non-crystalline Al$_2$O$_3$, reaction Al-O + H2 → Al-H + H-O of one molecule with one Al-O bond, for one representative 1.83 Å Al–O bond, attacked Al coordinated by 5 O, leaving O by 3 Al, at 98° and 107° to the breaking bond by r2SCAN+rVV10 (remark: a learned potential made the glass) => ZPE(pre-reaction complex) − ZPE(free molecule) − ZPE(empty glass) 0.25 eV, ZPE correction to the TS energy (relative to the gas-phase molecule and the empty glass) 0.22 eV